Task: estimate the r2SCAN meta-GGA result for the bound H–vacancy pair, with the vacancy on the Ta site, in Ta2N (space group P-31m) (remark: not checked against measurements).
Answer: log10 of the vacancy-to-host-atom ratio at which half of the hydrogen is trapped at 100 °C -9.5, log10 of the vacancy-to-host-atom ratio at which half of the hydrogen is trapped at 400 °C -5.3 and log10 of the vacancy-to-host-atom ratio at which half of the hydrogen is trapped at 800 °C -3.3

Task: estimate the r2SCAN+rVV10 on rescaled r2SCAN geometries result for the bound H–vacancy pair, with the vacancy on the N site, in MoN (space group Pnma) (remark: not checked against measurements).
Answer: log10 of the vacancy-to-host-atom ratio at which half of the hydrogen is trapped at 100 °C -31.9, log10 of the vacancy-to-host-atom ratio at which half of the hydrogen is trapped at 400 °C -17.9 and log10 of the vacancy-to-host-atom ratio at which half of the hydrogen is trapped at 800 °C -11.5

Q: What does r2SCAN+rVV10 on rescaled r2SCAN geometries give for the bound H–vacancy pair, with the vacancy on the W site, in W2C (space group P-31m) (remark: not checked against measurements)?
A: The log10 of the vacancy-to-host-atom ratio at which half of the hydrogen is trapped at 100 °C is -8.9, the log10 of the vacancy-to-host-atom ratio at which half of the hydrogen is trapped at 400 °C is -4.9 and the log10 of the vacancy-to-host-atom ratio at which half of the hydrogen is trapped at 800 °C is -2.9.

Task: estimate the RPBE on rescaled r2SCAN geometries result for the bound H–vacancy pair, with the vacancy on the Ti site, in RuTi (space group Pm-3m) (remark: not checked against measurements; it has a very soft mode at the vacancy, so its vibrations are rough).
Answer: log10 of the vacancy-to-host-atom ratio at which half of the hydrogen is trapped at 100 °C -12.4, log10 of the vacancy-to-host-atom ratio at which half of the hydrogen is trapped at 400 °C -7.2 and log10 of the vacancy-to-host-atom ratio at which half of the hydrogen is trapped at 800 °C -4.8

Q: What does PBEsol on rescaled r2SCAN geometries give for the bound H–vacancy pair, with the vacancy on the N site, in Nb2N (space group P-31m) (the lowest of the inequivalent N sites) (remark: not checked against measurements)?
A: The log10 of the vacancy-to-host-atom ratio at which half of the hydrogen is trapped at 100 °C is -8.5, the log10 of the vacancy-to-host-atom ratio at which half of the hydrogen is trapped at 400 °C is -4.9 and the log10 of the vacancy-to-host-atom ratio at which half of the hydrogen is trapped at 800 °C is -3.3.

Q: What does r2SCAN+rVV10 on rescaled r2SCAN geometries give for the bound H–vacancy pair, with the vacancy on the Ir site, in IrSi (space group Pnma) (remark: not checked against measurements)?
A: The log10 of the vacancy-to-host-atom ratio at which half of the hydrogen is trapped at 100 °C is -8.9, the log10 of the vacancy-to-host-atom ratio at which half of the hydrogen is trapped at 400 °C is -4.9 and the log10 of the vacancy-to-host-atom ratio at which half of the hydrogen is trapped at 800 °C is -2.9.

Q: What does r2SCAN meta-GGA give for the bound H–vacancy pair, with the vacancy on the N site, in TiAlN2 (space group I4_1/amd) (remark: not checked against measurements)?
A: The log10 of the vacancy-to-host-atom ratio at which half of the hydrogen is trapped at 100 °C is -35.8, the log10 of the vacancy-to-host-atom ratio at which half of the hydrogen is trapped at 400 °C is -19.9 and the log10 of the vacancy-to-host-atom ratio at which half of the hydrogen is trapped at 800 °C is -12.6.

Q: What does PBEsol on rescaled r2SCAN geometries give for one hydrogen atom captured by a single vacancy in Cu (space group Fm-3m) (remark: not checked against measurements)?
A: The log10 of the vacancy-to-host-atom ratio at which half of the hydrogen is trapped at 100 °C is -4.4, the log10 of the vacancy-to-host-atom ratio at which half of the hydrogen is trapped at 400 °C is -2.8 and the log10 of the vacancy-to-host-atom ratio at which half of the hydrogen is trapped at 800 °C is -2.1.

Task: estimate the RPBE on rescaled r2SCAN geometries result for the bound H–vacancy pair, with the vacancy on the Ta site, in TaB2 (space group P6/mmm) (remark: not checked against measurements; the real crystal is probably full of vacancies, unlike this ideal one).
Answer: log10 of the vacancy-to-host-atom ratio at which half of the hydrogen is trapped at 100 °C -15.9, log10 of the vacancy-to-host-atom ratio at which half of the hydrogen is trapped at 400 °C -9.3 and log10 of the vacancy-to-host-atom ratio at which half of the hydrogen is trapped at 800 °C -6.3

Q: What does r2SCAN+rVV10 on rescaled r2SCAN geometries give for one hydrogen atom captured by a single vacancy in Os (space group P6_3/mmc) (remark: not checked against measurements)?
A: The log10 of the vacancy-to-host-atom ratio at which half of the hydrogen is trapped at 100 °C is -13.2, the log10 of the vacancy-to-host-atom ratio at which half of the hydrogen is trapped at 400 °C is -7.5 and the log10 of the vacancy-to-host-atom ratio at which half of the hydrogen is trapped at 800 °C is -4.8.

Task: estimate the RPBE on rescaled r2SCAN geometries result for the bound H–vacancy pair, with the vacancy on the N site, in TiN (space group Fm-3m) (remark: not checked against measurements).
Answer: log10 of the vacancy-to-host-atom ratio at which half of the hydrogen is trapped at 100 °C -37.0, log10 of the vacancy-to-host-atom ratio at which half of the hydrogen is trapped at 400 °C -20.5 and log10 of the vacancy-to-host-atom ratio at which half of the hydrogen is trapped at 800 °C -12.8

Task: estimate the RPBE on rescaled r2SCAN geometries result for H trapped at a vacancy of Hf in HfN (space group Fm-3m) (remark: not checked against measurements).
Answer: log10 of the vacancy-to-host-atom ratio at which half of the hydrogen is trapped at 100 °C -5.2, log10 of the vacancy-to-host-atom ratio at which half of the hydrogen is trapped at 400 °C -3.4 and log10 of the vacancy-to-host-atom ratio at which half of the hydrogen is trapped at 800 °C -2.6

Q: What does RPBE on rescaled r2SCAN geometries give for H trapped at a vacancy of N in V2N (space group P-31m) (the lowest of the inequivalent N sites) (remark: not checked against measurements)?
A: The log10 of the vacancy-to-host-atom ratio at which half of the hydrogen is trapped at 100 °C is -8.4, the log10 of the vacancy-to-host-atom ratio at which half of the hydrogen is trapped at 400 °C is -4.9 and the log10 of the vacancy-to-host-atom ratio at which half of the hydrogen is trapped at 800 °C is -3.2.

Task: estimate the r2SCAN meta-GGA result for H trapped at a vacancy in Mo (space group Im-3m) (remark: not checked against measurements).
Answer: log10 of the vacancy-to-host-atom ratio at which half of the hydrogen is trapped at 100 °C -16.1, log10 of the vacancy-to-host-atom ratio at which half of the hydrogen is trapped at 400 °C -9.3 and log10 of the vacancy-to-host-atom ratio at which half of the hydrogen is trapped at 800 °C -6.3

Task: estimate the r2SCAN+rVV10 on rescaled r2SCAN geometries result for H trapped at a vacancy in Au (space group Fm-3m) (remark: not checked against measurements).
Answer: log10 of the vacancy-to-host-atom ratio at which half of the hydrogen is trapped at 100 °C -5.0, log10 of the vacancy-to-host-atom ratio at which half of the hydrogen is trapped at 400 °C -2.8 and log10 of the vacancy-to-host-atom ratio at which half of the hydrogen is trapped at 800 °C -1.7

Task: estimate the r2SCAN+rVV10 on rescaled r2SCAN geometries result for the bound H–vacancy pair, with the vacancy on the Al site, in Mo3Al (space group Pm-3n) (remark: not checked against measurements).
Answer: log10 of the vacancy-to-host-atom ratio at which half of the hydrogen is trapped at 100 °C -14.1, log10 of the vacancy-to-host-atom ratio at which half of the hydrogen is trapped at 400 °C -8.1 and log10 of the vacancy-to-host-atom ratio at which half of the hydrogen is trapped at 800 °C -5.3

Q: What does PBEsol on rescaled r2SCAN geometries give for the bound H–vacancy pair, with the vacancy on the Sc site, in Al3Sc (space group Pm-3m) (remark: not checked against measurements)?
A: The log10 of the vacancy-to-host-atom ratio at which half of the hydrogen is trapped at 100 °C is -3.4, the log10 of the vacancy-to-host-atom ratio at which half of the hydrogen is trapped at 400 °C is -2.2 and the log10 of the vacancy-to-host-atom ratio at which half of the hydrogen is trapped at 800 °C is -1.7.

Task: estimate the RPBE on rescaled r2SCAN geometries result for the bound H–vacancy pair, with the vacancy on the Ni site, in NiSi (space group Pnma) (remark: not checked against measurements).
Answer: log10 of the vacancy-to-host-atom ratio at which half of the hydrogen is trapped at 100 °C -4.8, log10 of the vacancy-to-host-atom ratio at which half of the hydrogen is trapped at 400 °C -2.9 and log10 of the vacancy-to-host-atom ratio at which half of the hydrogen is trapped at 800 °C -2.0

Task: estimate the RPBE on rescaled r2SCAN geometries result for H trapped at a vacancy of N in WN (space group Pm-3m) (remark: not checked against measurements).
Answer: log10 of the vacancy-to-host-atom ratio at which half of the hydrogen is trapped at 100 °C -14.5, log10 of the vacancy-to-host-atom ratio at which half of the hydrogen is trapped at 400 °C -8.3 and log10 of the vacancy-to-host-atom ratio at which half of the hydrogen is trapped at 800 °C -5.4